DFT results

At the r2SCAN meta-GGA level, an extra H atom in amorphous Ti42C17N41 (in one cell, at the most stable site, with nearby atoms C 1.10, N 2.11, N 2.48 Å away) (remark: a learned potential made the glass) shows a Bader charge of H of 0.01 e, a rough partial volume of H of -0.4 Å³ and a largest displacement of a host atom (one of C) of 0.26 Å.